DFT results

Within r2SCAN+rVV10, As2Ga3Sb (C222_1) is found to have a calculated least direct gap of 0.70 eV.
Co3V (Pm-3m) was studied in r2SCAN meta-GGA, where its calculated band gap equals 0.00 eV.
SbSe4Si (P-1) (spin-paired calculation) was studied in r2SCAN+rVV10, where its volume equals 30.0 Å³/atom.
Within r2SCAN+rVV10, Ta2NO7 (P-1) is found to have a calculated least direct gap of 1.98 eV.
Zr2CuSi (I-4m2) was studied in r2SCAN meta-GGA, where its formation energy equals -0.62 eV/atom.
SSe7Zn8 (C2) was studied in HSE06 hybrid DFT, where its formation energy equals -0.88 eV/atom.
Within r2SCAN+rVV10, AsCaLi (Pnma) is found to have a volume of 20.2 Å³/atom.
Within r2SCAN+rVV10, Tl3GaSb4 (P-43m) is found to have a magnetic moment of 0.00 μB/atom.
Experiment gives Cu3(PO4)2 (P-1) a formation enthalpy of -2231.4 kJ/mol (298 K). Within HSE06 hybrid DFT, Cu3(PO4)2 (P21/c) is found to have a formation energy of -1.64 eV/atom.
Within r2SCAN+U, BCrF5 (C2/c) is found to have a shear modulus of 7 GPa and a Young's modulus of 17 GPa.
GdO4Ru (Pca2_1) was studied in HSE06 hybrid DFT, where its calculated band gap equals 2.62 eV.
Within a learned potential, on a structure that the potential relaxed and DFT didn't, C2Cr2Mo (Pnma) is found to have a volume by a learned potential, on a structure that it relaxed and DFT didn't of 9.45 Å³ per atom, a formation energy by a learned potential, on a structure that it relaxed and DFT didn't of -0.060 eV per atom and an energy above rivals by a learned potential, on a structure that it relaxed and DFT didn't of 55 meV per atom.
The (105) surface plane of CuF4Fe2O2 (P4_2/mnm) was studied in r2SCAN+rVV10, where its surface energy equals 1.02 J/m2.
Fe2GeMn2Si4V2 (Ibam) was studied in r2SCAN meta-GGA, where its shear modulus equals 102 GPa and its Young's modulus equals 249 GPa.
Within r2SCAN+rVV10, BeMgSe2 (P-42_1m) is found to have a magnetic moment of 0.00 μB/atom.
Within r2SCAN+DMFT at 600 K with a fixed double counting, paramagnetic, Li8FeCo7Ge8 (P-4m2) (double counting: fixed, bands: r2scan, kelvin: 600) is found to have a paramagnet's gap by DMFT of 0.0 eV, a paramagnet's largest lasting local moment along one axis by DMFT of 1.18 μB and a largest instantaneous local moment along one axis by DMFT of 2.02 μB.